DFT results

PBEsol run on PtS2, sheet (remark: without LO-TO splitting) finished: highest optical phonon frequency at Γ = 335 cm⁻¹